Calculated properties

## ZnAuAg6 in Amm2, no. 38
r2SCAN results
mean atoms-in-molecules (AIM) charge on Ag: 0.01 e
mean atoms-in-molecules (AIM) charge on Au: -0.45 e
mean atoms-in-molecules (AIM) charge on Zn: 0.39 e

## GaAg9S6 in P1, no. 1
r2SCAN results
mean atoms-in-molecules (AIM) charge on Ag: 0.38 e
mean atoms-in-molecules (AIM) charge on Ga: 1.32 e
mean atoms-in-molecules (AIM) charge on S: -0.79 e

## PuLiNaCl6 in P-31c, no. 163
r2SCAN+rVV10 shifted to the HSE06 gap results
static refractive index n(0): 1.78
electronic contribution to the dielectric constant: 3.17
refractive index n (λ = 589 nm): 1.82
long-wavelength birefringence: 0.057
589 nm birefringence: 0.072
V_d: 20

## Be2ZnCl6 in C2/c, no. 15
r2SCAN shifted to the HSE06 gap results
RI at 589 nm (vibration direction 56° from a): 1.71
RI at 589 nm (along b): 1.71
refractive index n for 589 nm light polarised at 32° to the c axis: 1.72

## Mo5Ge3C in P6_3/mcm, no. 193
r2SCAN results
resistivity × MFP, worst axis: 23.3 ×10⁻¹⁶ Ω m²

## Cr2NbSi6 in C222, no. 21
r2SCAN results
E_form: -0.3 eV per atom

## Ca2CmNbO6 in Pc, no. 7
r2SCAN results
electron band mass: 3.10 m_0

## PdScP in Pnma, no. 62
r2SCAN results
ε″ (interband, 3 eV): 15
ε″ (interband, 5 eV): 6.8

## SnRhLa in Pnma, no. 62
r2SCAN results
unscreened Drude plasma energy: 2.65 eV
minimum unscreened plasma energy over polarizations: 2.37 eV
lowest plasmon excitation energy: 13.06 eV
absorptance averaged over the solar spectrum in the opaque limit: 47 %
T_lum (film thickness 10 nm): 29 %
width of the energy range where the principal components of Re ε differ in sign: 0.00 eV

## YNdNa2Se4 in P2/m, no. 10
HSE06 results
remark: 4f levels left out
calculated VBM–CBM gap: 2.6 eV

## Nb2Mn3Ga in C2
r2SCAN results
C44: 93.1 GPa
C55: 99.7 GPa
C66: 93.4 GPa
C15: -1.6 GPa
C25: 7.2 GPa
C35: -0.3 GPa

## AuRhLa3O in P2_1/m, no. 11
r2SCAN results
N(E_F) including spin-orbit coupling: 0.56 per eV per atom

## C9H9ClCuN5 in P-1, no. 2
r2SCAN+rVV10 results
K/μ: 2.29
longitudinal wave velocity: 4.27 km s⁻¹
v_t: 2.24 km s⁻¹
average elastic wave velocity v_m: 2.51 km s⁻¹
characteristic Debye temperature Θ: 345 K
amorphous limit of the lattice thermal conductivity: 1.0 W/m-K

## C10H12O3 in P2_1, no. 4
r2SCAN+rVV10 results
C11: 56.1 GPa
C12: 14.8 GPa
C13: 14.0 GPa
C22: 15.5 GPa
C23: 10.0 GPa
C33: 23.2 GPa

## Ni6Sr2B in Fm-3m, no. 225
r2SCAN results
minimum Ni–B interatomic distance: 2.06 Å
minimum Sr–Ni interatomic distance: 2.81 Å

## FeGeOTe in P2_12_12_1, no. 19
r2SCAN results
E_form: -0.5 eV per atom